Computed values

We ran MACE-MPA-0 (machine-learned potential) on an isolated sheet of niobium disulphide (biaxially strained in plane by +1.5%) and found that its lowest zone-center optical phonon frequency (negative if imaginary) is 172.9 cm-1.
We ran PBE+U on EuFe$_{4}$Ga$_{4}$Al$_{4}$ in I4/mmm and found that its unit cell dimension a is 8.846 angstrom and its cell parameter along the c axis is 5.014 angstrom.
When cubic HfO2 in Fm-3m (at 8 GPa) is calculated with RPBE, the theoretical band gap is 4.0 eV. Measurements on HfO2 (phase not stated) find a band gap of 6.0 eV (gate oxide).
When RbNaSeO4 in P-3m1 is calculated with MACE-MPA-0+D3(BJ) (machine-learned potential), the cell volume per atom is 16 Å3/atom.